DFT results

Q: What does DFT (r2SCAN) give for the Ta4AgY11O28(1 0 0) surface (#3)?
A: The surface energy is 1.17 J/m2.

Task: estimate the r²SCAN+U result for the Al4NiGeO9(0 4 1) surface (#9) (remark: may be polar).
Answer: surface energy 1.97 J/m2

Q: What does DFT (r2SCAN) give for the Pt4Zr3As4(1 1 1) surface (#215) (remark: may be polar)?
A: The surface energy is 1.45 J/m2.

Task: estimate the r²SCAN+rVV10 result for the (11-20) surface of Ga2SnGeTe2 (R3m).
Answer: surface energy 0.70 J/m2

Task: estimate the DFT (r2SCAN) result for the Cu4MgSc5(2 0 1) surface (#83).
Answer: surface energy 1.35 J/m2

Task: estimate the r²SCAN+rVV10 result for the AuCs2(01-12) surface (#164).
Answer: surface energy 0.14 J/m2

Task: estimate the DFT (r2SCAN) result for the Hf7AsO16(0 1 0) surface (#1) (remark: may be polar).
Answer: surface energy 1.44 J/m2

Task: estimate the DFT (r2SCAN) result for the Ta2Zr6BaSb4S24(2-1-11) surface (#162).
Answer: surface energy 0.27 J/m2

Q: What does DFT (r2SCAN) give for the Be2MgS3(0 1 0) surface (#9)?
A: The surface energy is 0.65 J/m2.

Q: What does r²SCAN+rVV10 give for the (001) surface of VO2F·H2O (P21)?
A: The surface energy is 0.22 J/m2.

Q: What does DFT (r2SCAN) give for the (10-11) surface of HfZr2WC4 (P63mc)?
A: The surface energy is 2.78 J/m2.

Task: estimate the DFT (r2SCAN) result for the (100) surface of Sc3ZnC (Pm-3m).
Answer: surface energy 1.26 J/m2

Q: What does DFT (r2SCAN) give for the (10-11) surface of Mn2GeO6 (P-31m)?
A: The surface energy is 1.16 J/m2.

Q: What does DFT (r2SCAN) give for the Nb2SiBAs2(0 0 1) surface (#115)?
A: The surface energy is 0.82 J/m2.

Q: What does DFT (r2SCAN) give for the Cu3SeCl2(0 5 1) surface (#44)?
A: The surface energy is 0.19 J/m2.

Task: estimate the DFT (r2SCAN) result for the Sn6AgPt3(2 1 1) surface (#139).
Answer: surface energy 0.53 J/m2

Q: What does DFT (r2SCAN) give for the (20-21) facet of AgF (argentous fluoride) (#194)?
A: The surface energy is 0.45 J/m2.

Task: estimate the r²SCAN+rVV10 result for the BeCdSiS4(0 0 1) surface (#82) (same orientation, cut at a different position) (remark: may be polar).
Answer: surface energy 1.39 J/m2

Q: What does DFT (r2SCAN) give for the (231) surface of FeIr4 (I4/m)?
A: The surface energy is 2.72 J/m2.

Task: estimate the DFT (r2SCAN) result for the ReNb7Ta7RhO40(1 1 -1) surface (#8) (remark: may be polar).
Answer: surface energy 1.01 J/m2

Q: What does r²SCAN+rVV10 give for the Na5KAs2(0 1 0) surface (#71)?
A: The surface energy is 0.33 J/m2.

Task: estimate the DFT (r2SCAN) result for the Pt2SiP6(0 1 0) surface (#14).
Answer: surface energy 1.15 J/m2

Task: estimate the DFT (r2SCAN) result for the AlMn4B4(1 0 1) surface (#71).
Answer: surface energy 2.22 J/m2

Task: estimate the DFT (r2SCAN) result for the (10-14) surface of Sm2SnSb (R-3m).
Answer: surface energy 0.66 J/m2